Computed values

crystal	symmetry	system	functional	remark	ionisation energy [eV]
trigonal Hg2Se3Zn	P3m1, No. 156	(11-20) face, t_film = 4.2 Å	DFT (r2SCAN)	-	5.75
monoclinic AsB4P2Sb	Cm, No. 8	(0 1 0) face, t_film = 8.4 Å	BEEF-vdW	-	5.54
tetragonal Ag2NiO2Se2Sr2	I4/mmm, No. 139	(1 0 0) face, t_film = 7.9 Å	HISS	-	3.81
SrCoAsO6	P312	(11-20) surface, 4.9 Å film	DFT-PBEsol	-	6.87
trigonal AlCu2FeO4	P-3m1, No. 164	(10-10) face, t_film = 7.3 Å	hybrid DFT (HSE06)	doubtful: this k-mesh is coarse for a metal	5.55
tetragonal AuBr4Fr5	I4/mmm, No. 139	(1 0 0) face, t_film = 5.2 Å	hybrid DFT (HSE06)	-	4.73
rhombohedral NdS2Tl	R-3m, No. 166	(11-20) face, t_film = 4.1 Å	hybrid DFT (HSE06)	doubtful: this k-mesh is coarse for a metal	5.45
tetragonal Ge	P4_2/mnm, No. 136	(1 1 0) face, H-capped slab of thickness 9.2 Å	hybrid DFT (HSE06)	-	5.55
CuPtBiS3	P212121	(001) surface, 6.2 Å film	HISS	-	5.80
rhombohedral AlCl3	R-3, No. 148	nanosheet, 3-layer stack	HLE17	-	9.81
Ba2NbN3	C2/c	(001) surface, 19.7 Å film	DFT (r2SCAN)	-	3.66
PbSnSSe	Pm	sheet, 2 layers	rVV10	doubtful	5.07
SrW2O6	C2/m	(010) surface, 17.6 Å film	DFT (LDA)	-	6.31
MnC2O6	R-3	sheet, 4 layers	MS-B86bl	-	7.70
orthorhombic Cd3Mg2S4Se	Imm2, No. 44	(0 1 0) face, t_film = 8.2 Å	r2SCAN+rVV10	-	6.06
AgVF6	C2/m	(100) surface, 7.8 Å film	DFT-PBEsol	-	7.60
trigonal Ce2N2Se	P-3m1, No. 164	(11-20) face, t_film = 5.8 Å	DFT (r2SCAN)	-	4.30
monoclinic CdLiRbS2	C2/m, No. 12	(0 1 0) face, t_film = 6.3 Å	DFT-PBEsol	-	4.44
ScSiSe3	R-3	sheet, 4 layers	HSE06+D3(BJ)	-	6.69
tetragonal At6Rb2Te	I4/m, No. 87	(1 0 1) face, t_film = 13.5 Å	HSEsol	-	6.02
orthorhombic LaO3	Cmcm, No. 63	(0 0 1) face, t_film = 8.3 Å	DFT-PBEsol	-	4.28
orthorhombic Cd2HgS2Se	Cmc2_1, No. 36	(1 0 0) face, t_film = 12.6 Å	DFT (LDA)	-	5.81
orthorhombic HfS3SeSn	Imm2, No. 44	(1 1 0) face, t_film = 15.6 Å	DFT-PBEsol	-	6.02
orthorhombic AgSSb	Pnma, No. 62	(1 0 0) face, t_film = 12.3 Å	DFT-PBEsol	-	4.65